First-principles data

TiN(111) with a monolayer of O occupying the next N sites and an H:O ratio of 1:3 in that layer, versus amorphous SiO$_{2}$ with 4.1 OH per nm², initial uptake of tricarbonyl(trimethylenemethane)ruthenium with no inhibitor, precursor at 10 Pa by transition-state theory on r2SCAN+rVV10 (no better than guessing on published processes) (remark: this method missed its lab check on sticking probabilities; first steps on ideal surfaces, not a film's selectivity; one patch of a glass that a learned potential made; the reference surface relaxed to a lower form; the slab has a lower form; this approach missed its lab check on selectivity; uptake on oxidised TiN may be too low) => base-10 logarithm of the oxidized-TiN-to-SiO$_{2}$ uptake rate ratio at 150 °C -7.5